Computed values

potassium niobium selenide (K2NbSe3) (P63/mcm) was studied in r²SCAN, where its strongest hopping in the frontier d bands equals 0.215 eV, its spread of the frontier d orbitals' levels equals 0.12 eV, its width W of the frontier d bands equals 1.23 eV and its dimensions in which the strong hoppings join the ions equals 2.